## oxygen substituting for nitrogen at the 180-degree domain wall on (21-30) in wurtzite AlN, IDB* structure, kink-kink separation 2.5 cells, kink-mediated wall motion using the existing kinks, defect charge state q = +1, areal density 1/(82 Å²) on the wall
r2SCAN+rVV10 results
distance from O to its nearest bonded neighbor at the lowest-energy domain-wall site: 1.91 Å
Bader charge of O at its most stable site at the domain wall: -1.79 e
minimum O bond length in the lower-energy domain: 1.95 Å
Bader charge of O in its preferred domain: -1.80 e